pristine monoclinic HfO2(001), surface Hf atom (bonded to 6 O; 0.7 Å below the adsorbate-free surface's top heavy atom) beside intact adsorbed Mo(CO)6, 0.95 nm⁻² coverage by r2SCAN+rVV10 (remark: the surface is metastable, as it has a lower form; a bond of the surface opens) → minimum Hf–O bond length 1.95 Å, distance from Hf to its farthest bonded O neighbor 2.24 Å
fluorinated (0001) surface of α-Al2O3 with 15.3 bridging F per nm², recoil ejection of Al from the surface, kick along the outward normal to the Al atom, which has 6 Al-O bonds to the surface and lies 2.89 Å below the highest atom, 1.37 nm² cell at 0 K, one trajectory after a recoil of 16.96 eV, the departing fragment being the kicked atoms with any ligands that hung on them, less any that have broken away by r2SCAN molecular dynamics → surface-ward force on the departing fragment at 4.99 fs 5.56 eV/Å, surface-ward force on the departing fragment at 10.42 fs 3.07 eV/Å, surface-ward force on the departing fragment at 15.25 fs 2.89 eV/Å, surface-ward force on the departing fragment at 21.46 fs 4.89 eV/Å, surface-ward force on the departing fragment at 28.59 fs 7.33 eV/Å, surface-ward force on the departing fragment at 36.37 fs 5.35 eV/Å